Calculated properties

* baddeleyite-type hafnium oxide, W dopant on a Hf site, N↑ − N↓ equivalent to 0 μB at q = +2 and 1 μB at q = +1: HSE06 + one-dimensional multiphonon theory (remark: from an extrapolated curve; other routes probably dominate; such values missed their lab check badly, and real capture can be far faster) direct multiphonon capture cross-section at 300 K (electron capture at charge +2) 4.6e-22 cm², direct multiphonon capture cross-section at 150 K (electron capture at charge +2) 1.1e-22 cm², direct multiphonon capture cross-section at 450 K (electron capture at charge +2) 4.1e-21 cm², direct multiphonon capture coefficient at 300 K (electron capture at charge +2) 4.3e-15 cm³/s, activation energy of the capture cross-section near 300 K (electron capture at charge +2) 0.11 eV
* reaction C2H4* + O* → CH2CH* + OH* on the Ir(211) surface: RPBE//rev-vdW-DF2 (remark: not checked against measurements) reaction energy (each species adsorbed separately) -0.07 eV
* the asymmetric 55.9° tilt grain boundary about [110], (-1 1 11)/(-7 7 5) in fcc Cu: r²SCAN (remark: a lower structure may exist) excess volume per area 0.17 Å, shortest Cu-Cu distance 2.36 Å
* cyclo[C(CH)CHCHCHCHCH] adsorbed on Mo(110): r2SCAN+rVV10//rev-vdW-DF2 (remark: the same calculation in rev-vdW-DF2 missed its lab check) formation energy (against CH4(g) and H2(g)) 5.54 eV
* gas-phase dissociative ionization e⁻ + RhMeCl2 → RhMeCl⁺ + Cl + 2 e⁻: CCSD(T)//ωB97X-D3(BJ) (remark: not checked against measurements; a ground state's spin is unsure) thermochemical threshold energy at 0 K 11.73 eV
* a-InGaZnO4 at a low density of 5.53 g/cm³, O atom (bonded to 2 Ga and 1 Zn; 2.91 Å from the defect) at an O vacancy (charge 0; the missing O was bonded to 1 In, 1 Ga and 1 Zn; nearest metals Ga at 1.5 Å, Zn at 1.7 Å, In at 2.1 Å, Ga at 2.8 Å and Ga at 3.3 Å): r²SCAN (remark: not checked against measurements; a learned potential made the glass; with the core hole its sign may differ) initial-state O 1s binding-energy shift (relative to its element's mean in the defect-free film) 0.16 eV, initial-state O 1s binding-energy shift (relative to the same atom without the defect) -0.23 eV
* surface obtained by adding 13.5 F atoms per nm² to pristine Si(100) with tilted dimers in p(2×2) order, one impact of a neutral 25 eV Ar atom, incident along the normal, on a line that passes 0.72 Å from F 1.0 Å above the top and 1.81 Å from Si 0.2 Å below the top, slab at 0 K: PBEsol on r2SCAN geometries (remark: not checked against measurements; one trajectory, not a mean) lasting energy change (of the relaxed slab and whatever left it, at rest, over the untouched slab and the free projectile) 2.48 eV
* amorphous In-Ga-Zn-O (In:Ga:Zn = 4:2:3), Ga atom (neighbours O at 1.82, 1.87 and 1.89 Å; H at 1.58 Å; nearest metal Zn at 3.20 Å; 1.58 Å from the defect) at an O vacancy holding one H (charge -1; as H on metal; the missing O was bonded to 1 In, 1 Ga and 2 Zn; nearest metals In at 1.4 Å, In at 2.1 Å, In at 2.1 Å, Zn at 3.0 Å and Ga at 3.4 Å): HSE06 ΔSCF on r2SCAN geometries (remark: not checked against measurements; a learned potential made the glass; metals trap two of the electrons, and in HSE06 such forms are almost never as stable as charge +1; without the cell's charged background, about 0.2 eV higher per unit of positive charge) core-level Ga 2p binding-energy shift (relative to its element's mean in the defect-free film) 0.22 eV